DFT results

r²SCAN predicts that cubic europium(II) titanate has an electric field gradient V<sub>zz</sub> at Eu of 0.00 ×10²¹ V/m², an electric field gradient V<sub>zz</sub> at Ti of 0.00 ×10²¹ V/m², an electric field gradient V<sub>zz</sub> at O of 0.35 ×10²¹ V/m², an O quadrupolar asymmetry parameter η<sub>Q</sub> of 0.00, an O quadrupolar coupling constant C<sub>Q</sub> (absolute value) of 0.215 MHz and a highest O NQR frequency of 0.065 MHz.
r²SCAN predicts that Mg<sub>2</sub>B<sub>25</sub> (P-4n2) has an average Bader charge of Mg of 1.68 e and an average Bader charge of B of -0.13 e.